DFT results

Calculations on okayamalite (Ca2B2SiO7) (under uniaxial strain of -2% in the [100] direction) with evGW@r²SCAN yield a theoretical band gap of 9.4 eV.